At the PBE level, neutral Cu in an interstitial position in Si13C3 in Pm (in the silicon-rich limit, using a cell of 32 atoms) shows a formation energy of 0.7 eV.
At the SevenNet-0 (machine-learned potential) level, HfTiN2 in P-6m2 (remark: without LO-TO splitting) shows a highest zone-center phonon of 643 cm-1.
According to rev-vdW-DF2, PbSi4C4Sn in R3m has a lattice constant a of 3.128 Å, a lattice constant c of 50.23 Å, a density of 5.692 g/cm³, a mean distance to the nearest neighbour of 2.031 Å and a mean spacing of the layers of 16.74 Å.
According to r2SCAN, SiGe in C2/c has a volume of 20 Å³/atom.
At the r2SCAN level, cubic spinel Cr2CdO4 shows a lattice constant a of 8.637 Å. In the lab, it shows a = 8.6 Å (H1_1 (spinel type), diffraction).
At the HSE06+D3(BJ) level, the (100) surface of Lu4S5O in C2 (slab thickness = 4.9 Å) shows a computed smallest direct gap of 3.290 eV.
At the LDA level, the (010) surface of Sc2YN3 in Immm (slab thickness = 4.6 Å) shows an electron affinity of 2.8 eV.
At the r2SCAN level, the (11-20) surface of AlGaP2 in P3m1 (slab thickness = 9.6 Å) shows a mean distance to the nearest neighbour of 2.330 Å, a distance between the film's outermost nuclei of 8.036 Å and a shortest distance between two atoms of 2.286 Å.
At the PBE level, a neutral missing Ge atom (next to 4 Ge) in SnGe3 in P63mc (in the tin-rich limit, using a cell of 32 atoms) (remark: doubtful: it includes the strain energy of another functional's geometry) shows a formation energy of 0.8 eV.
According to rev-vdW-DF2, MoW2Si6 in Fmmm has a computed band gap of 0.0 eV.
According to LDA, the (11-20) surface of ZnSrBaAs2 in P3m1 (slab thickness = 8.7 Å) has an ionization potential of 3.6 eV.
According to MACE-MPA-0+D3(BJ) (machine-learned potential), a neutral Ag-on-Na antisite defect (site 1 of 2) in AgNa3S2 in Ibam (24-atom cell, chemical potentials of the pure elements) has a formation energy of 1.9 eV.